Q: What does r²SCAN+rVV10 give for the reaction Ge-H* + ZnEt2 → Ge-Et* + ZnHEt (ligand's swap with surface hydrogen) on Ge(100)-2×1 with both atoms of every dimer capped by a single H (slab model with a 1.28 nm² lateral cell)?
A: The length of the new Ge-C bond in the product is 1.98 Å.